When a Ta atom (bonded to 5 Cl, and to F of the surface) of intact adsorbed TaCl5 on amorphous HfO2 surface at a coverage of 6.7 F atoms per nm² (coverage 0.84 per nm²) is calculated with HSE06 ΔSCF on r2SCAN+rVV10 geometries (remark: not checked against measurements; one small patch, and a learned potential made the glass; the surface is metastable, as it has a lower form; less sure, as electrons probably drifted into a level that the hole pulls down; less sure for a transition metal in a compound), the Ta 4f7/2 core-level shift with respect to Ta bound to 5 Cl atoms in gaseous TaCl5 is -0.14 eV.